First-principles data

With HSE06 on r²SCAN geometries, we obtain for an In atom (bonded to 6 O; 3.09 Å from the defect) at interstitial H (charge -1; as a hydroxyl; nearest metals Zn at 2.6 Å, In at 2.8 Å, Ga at 2.9 Å, Ga at 2.9 Å and In at 3.1 Å) in underdense amorphous InGaZnO4 of density 5.53 g/cm³ (remark: such values missed their lab check, which had only other elements; a learned potential made the glass; it may ionize in a larger cell; metals trap two of the electrons, and in HSE06 such forms are almost never as stable as charge +1) a ¹¹⁵In NQCC (C_Q) of -156 MHz. With LAK on r²SCAN geometries, we obtain for an In atom (bonded to 5 O; 3.83 Å from the defect) at an O vacancy holding one H (charge +1; as H on metal; the missing O was bonded to 1 In, 1 Ga and 1 Zn; nearest metals Ga at 1.7 Å, Zn at 2.1 Å, In at 2.1 Å, In at 3.6 Å and In at 3.8 Å) in amorphous In-Ga-Zn oxide (In:Ga:Zn = 2:1:1) (remark: such values missed their lab check, which had only other elements; a learned potential made the glass) a ¹¹⁵In NQCC (C_Q) of -232 MHz. Calculations on an In atom (bonded to 5 O at 2.06 to 2.22 Å) in amorphous oxide with a metal composition of In:Ga:Zn = 5:1:3 (no defects, quench #4) with HSE06 on r²SCAN geometries (remark: such values missed their lab check, which had only other elements; a learned potential made the glass; the sign means little, as η is near 1) yield a ¹¹⁵In NQCC (C_Q) of 284 MHz. With LAK on r²SCAN geometries, we obtain for an In atom (bonded to 5 O at 2.12 to 2.18 Å) in amorphous oxide with a metal composition of In:Ga:Zn = 5:1:6 (no defects, quench #3) (remark: such values missed their lab check, which had only other elements; a learned potential made the glass) a ¹¹⁵In NQCC (C_Q) of -161 MHz.